| formula | space group | system | method | remark | result |
|---|---|---|---|---|---|
| sinoite (disilicon dinitride oxide) | - | Ga-for-Si substitution (Ga_Si) | HSE | - | minimum Ga–N interatomic distance in charge state -3 1.95 Å; displacement of Ga from the lattice site in charge state -3 0.45 Å |
| silicon carbodiimide nitride | #41 | Ga-for-Si substitution (Ga_Si) | r²SCAN | this charge state isn't settled | minimum Ga–N interatomic distance in charge state -3 1.86 Å; displacement of Ga from the lattice site in charge state -3 0.16 Å |
| α-trisilicon tetranitride | - | Ga-for-Si substitution (Ga_Si), Wyckoff 6c, CN = 4 (N), d_avg = 1.73 Å | DD-RSH-CAM | this charge state isn't settled | minimum Ga–N interatomic distance in charge state +1 1.82 Å; displacement of Ga from the lattice site in charge state +1 0.07 Å; minimum Ga–N interatomic distance in charge state 0 1.84 Å; displacement of Ga from the lattice site in charge state 0 0.09 Å; minimum Ga–N interatomic distance in charge state -1 1.86 Å; displacement of Ga from the lattice site in charge state -1 0.03 Å |
| BN | F-43m | Ga on B's site | HSE | - | minimum Ga–N interatomic distance in charge state 0 1.78 Å; displacement of Ga from the lattice site in charge state 0 0.00 Å |
| YAl3N4 | #8 | Ga-for-Al substitution (Ga_Al), alloy with ordered site occupancy, 2a crystallographic site with 4 adjacent nitrogen atoms, 1.96 Å away on average | HSE | this charge state isn't settled | minimum Ga–N interatomic distance in charge state +1 1.96 Å; displacement of Ga from the lattice site in charge state +1 0.11 Å; minimum Ga–N interatomic distance in charge state 0 1.97 Å; displacement of Ga from the lattice site in charge state 0 0.01 Å |